Computed values

Crystal  System  Method  Remark  Result
α-quartz SiO2(10-10) with 7.6 vicinal silanols per nm²  reaction O-H* + HfCl4 → O-HfCl3* + HCl (first ligand exchange), 1.31 nm² cell  HSE06-D3(BJ)//r²SCAN+rVV10  not checked against measurements  adsorption energy before reaction (negative if bound) -1.07 eV; energy of the separated products relative to the separated reactants -0.47 eV; overall reaction energy at the best site found, separated reactants to separated products -0.55 eV; reaction energy from separated reactants to adsorbed products, before desorption -0.40 eV; E_des (product) -0.07 eV
Si(100)-(2×1):H with one H on each dimer atom  etch step (*Ge)2(*GeH)SiH + HCl(g) → (*Ge)2SiHCl + *GeH2 (HCl breaking the Si-Ge dimer bond; Ge in place of three of the site's Si neighbours), surface unit cell of 1.18 nm²  ωB97M-V//r²SCAN+rVV10  not checked against measurements  adsorption energy before reaction (negative if bound) -0.15 eV; reaction energy referenced to the separated reactants -0.89 eV
Si₀.₅Ge₀.₅(100) surface with OH on the Si atom and H on the Ge atom of every dimer, on alternating sides of the dimer row  etch step (*Ge)(*GeH)(*Si)Si(OH) + H2O(g) → (*GeH)(*Si)Si(OH)2 + *GeH (H2O breaking the Si-Ge back bond), initial d(Si–O) = 1.66 Å, d(Si–Si) = 2.36 Å, d(Si–Ge) = 2.39 and 2.47 Å at the reacting Si, 2.39 Å bond cleaved, 1.22 nm² supercell  RPBE//r²SCAN+rVV10  not checked against measurements; one random arrangement of the alloy  reactant adsorption energy (negative if bound) -0.26 eV; ΔE_rxn from isolated reactants to product 0.30 eV; energy change on forming the product from the separated reactants at the most favourable site identified 0.23 eV